Calculated properties

transition-state theory on rev-vdW-DF2//r2SCAN+rVV10 gives the reaction PH2* → PH* + H* (decomposition of an adsorbed fragment; the group's H moves to a surface Si atom that is two bonds from its site, and its P atom bonds to a surface Si atom that is bonded to its site) at the two atoms of one dimer (Si-PH2 and Si-H) on otherwise clean Si(001)-2×1, strained by +1.5% in its plane (2.44 nm² cell) (remark: r2SCAN+rVV10 missed its lab check on barriers; a bare dimer is flat rather than buckled in some state; a spin crossing wasn't calculated; on this stretched face a flat dimer may be lower) a log10 of the rate constant in s⁻¹ at 400 °C of 5.8, a log10 of the rate constant in s⁻¹ at 600 °C of 7.3, a log10 of the rate constant in s⁻¹ at 800 °C of 8.3 and a log10 of the rate constant in s⁻¹ at 1000 °C of 9.0.

r2SCAN + Boltzmann transport with a constant mean free path predicts that beta1-Cu3Al [Fm-3m] (r2SCAN structure) (remark: this method missed its lab check; the lattice has imaginary phonons at 295 K in one or more functionals) has a low-field Hall coefficient R_0 at T = 295 K of 0.492 ×10⁻¹⁰ m³/C.

r2SCAN + Boltzmann transport with a constant mean free path predicts that K₄P₃ [Cmcm, no. 63] (crystal structure from r²SCAN, cell edges a, b, c in order of increasing length) (remark: this method missed its lab check; without dispersion, so weakly bound layers or chains may lie too far apart; so anisotropic that a polycrystal's value can lie far from the mean; numerically unsure, as it hardly conducts in one direction) has a 1/(e·abs(mean R_H)) at 295 K of 0.160 ×10²² cm⁻³.

ωB97M-V//ωB97X-D3(BJ) predicts that loss of a neutral Ge atom from gaseous GeI⁺ to give I⁺ (remark: not checked against measurements; an atom's spin-orbit lowering may be too small) has a reaction energy for dissociation at 0 K of 5.90 eV.